Computed values

According to HSE06, Cd2Fe3Si [R-3m, #166] (+2.4% biaxial strain in the (0001) plane, other dimensions held) (remark: doubtful) has an energy relative to the unstrained cell of 13.01 meV/atom.
At the MACE-MPA-0 (machine-learned potential) level, bcc K (+1% biaxial strain in the (001) plane) shows an energy relative to the unstrained cell of 0.180 meV/atom and a mean in-plane stress, positive in tension of 0.037 GPa.
According to GGA-PBEsol, α′-Ag3In [Pm-3m] (-1% uniaxial strain along [111]) (remark: doubtful: the k-mesh, or the interpolation on it, may be too coarse) has an energy relative to the unstrained cell of 0.036 meV/atom and a uniaxial stress, positive in tension of -0.497 GPa.
At the SevenNet-0 (machine-learned potential) level, infinite-layer CaCuO2 (-1% uniaxial strain along [100]) shows an energy relative to the unstrained cell of 0.723 meV/atom and a uniaxial stress, positive in tension of -1.947 GPa.
According to r²SCAN, palmierite-type Ba3Nb2O8 [R-3m, #166] (-0.8% biaxial strain in the (0001) plane) has an energy relative to the unstrained cell of 0.707 meV/atom and a mean in-plane stress, positive in tension of -0.823 GPa.
At the PET-OMat-S (machine-learned potential) level, ordered Ga0.5Al0.5As0.5Sb0.5 [R3m, #160] (-1% biaxial strain in the (0001) plane) shows an energy relative to the unstrained cell of 2.022 meV/atom and a mean in-plane stress, positive in tension of -1.191 GPa.
At the HSE06 level, NiPtCu8 [P4/m] (-0.8% biaxial strain in the (001) plane) shows an energy relative to the unstrained cell of 0.869 meV/atom and a mean in-plane stress, positive in tension of -1.279 GPa.
According to GAM, antiperovskite Sr3NSb [Pm-3m] (-3% biaxial strain in the (001) plane) has an energy relative to the unstrained cell of 18.88 meV/atom and a mean in-plane stress, positive in tension of -3.310 GPa.
At the EAM (force field) level, D019 WCo3 (+3% biaxial strain in the (10-10) plane) shows an energy relative to the unstrained cell of -61.52 meV/atom and a mean in-plane stress, positive in tension of -0.596 GPa.
At the GGA-PBEsol level, Cd2Hg4STe5 [P3m1, #156] (+0.5% uniaxial strain along [1-100]) shows an energy relative to the unstrained cell of 0.063 meV/atom and a uniaxial stress, positive in tension of 0.149 GPa.
According to r²SCAN, ordered ZnS0.5Se0.5 [P-4m2, #115] (+1.6% biaxial strain in the (001) plane) has an energy relative to the unstrained cell of 2.857 meV/atom and a mean in-plane stress, positive in tension of 1.334 GPa.
According to PET-OMat-S (machine-learned potential), ordered Hg0.4Cd0.6S0.8Se0.2 [R3m, #160] (+3% biaxial strain in the (0001) plane, other dimensions held) has an energy relative to the unstrained cell of 16.37 meV/atom and a mean in-plane stress, positive in tension of 3.009 GPa.